transition-state theory on optB88-vdW//r²SCAN+rVV10 run on hydroxylated (-111) surface of monoclinic HfO2 with terminal and bridging OH coverages of 2.3 and 2.3 nm⁻², respectively, reaction [C6H6N]* + HfCl4 → Cl* + [C6H6N]HfCl3 at a full inhibitor layer of aniline (bound by aniline + OH* → C6H6N* + H2O; 4.6 per nm²), 1.31 nm² slab cell, gas phase at 10 Pa (remark: not checked against measurements; a higher saddle may lie on the way; an unconfirmed saddle; with estimated vibrations) finished: Arrhenius activation energy of the reaction from the adsorbed state (250 °C) = 2.98 eV, log10 of the rate constant of the reaction from the adsorbed state in s⁻¹ (250 °C) = -17.6, log10 of the reverse rate constant in s⁻¹ (250 °C) = -15.6, log10 of the reaction probability per collision (250 °C) = -30.7
transition-state theory on rev-vdW-DF2//r²SCAN+rVV10 run on bare TiN(100), reaction Ru(tmm)(CO)3 → Ru(tmm)(CO)2* + CO* (Ru(tmm)(CO)3 = tricarbonyl(trimethylenemethane)ruthenium) at a full inhibitor layer of diethyl sulfide (bound by Et2S → C2H5S* + C2H5*; 2.2 per nm²), less one molecule per cell,, 1.78 nm² cell, gas at 10 Pa (remark: not checked against measurements; from a constrained structure, not a true saddle; with estimated vibrations) finished: Arrhenius activation energy of the reaction from the adsorbed state (250 °C) = 0.64 eV, log10 of the rate constant of the reaction from the adsorbed state in s⁻¹ (250 °C) = 6.9, log10 of the reverse rate constant in s⁻¹ (250 °C) = 7.4, log10 of the forward rate per site in s⁻¹, ignoring the reverse reaction (250 °C) = 0.5
transition-state theory on rev-vdW-DF2//r²SCAN+rVV10 run on amorphous SiO2 with 4.1 OH per nm², reaction [C8H17O3P]H* + Hf(NMe2)4 → [C8H17O3P]Hf(NMe2)3* + HNMe2 (Hf(NMe2)4 = tetrakis(dimethylamido)hafnium) at a full inhibitor layer of octylphosphonic acid (bound by OctPO3H2 + OH* → PC8H18O3* + H2O; 4.1 per nm²), 1.45 nm² cell, gas at 10 Pa (remark: not checked against measurements; one patch of a glass that a learned potential made; the slab has a lower form; with estimated vibrations) finished: Arrhenius activation energy of the reaction from the adsorbed state (250 °C) = 2.18 eV, log10 of the rate constant of the reaction from the adsorbed state in s⁻¹ (250 °C) = -11.1, log10 of the reaction probability per collision (250 °C) = -24.9
transition-state theory on rev-vdW-DF2//r²SCAN+rVV10 run on bare Cu(111), reaction C3H7O* + H2 → iPrOH + H* at a full inhibitor layer of isopropanol (bound by iPrOH → C3H7O* + ½ H2; 3.4 per nm²), 1.48 nm² cell, gas at 10 Pa (remark: r2SCAN+rVV10 missed its lab check on layers' densities and losses) finished: Arrhenius activation energy of the reaction from the adsorbed state (250 °C) = 0.49 eV, log10 of the rate constant of the reaction from the adsorbed state in s⁻¹ (250 °C) = 6.4, log10 of the reverse rate constant in s⁻¹ (250 °C) = 5.9, Arrhenius activation energy of desorption of the gaseous product (250 °C) = 0.38 eV, log10 of the rate constant of desorption of the gaseous product in s⁻¹ (250 °C) = 12.4, log10 of the reaction probability per collision (250 °C) = -7.2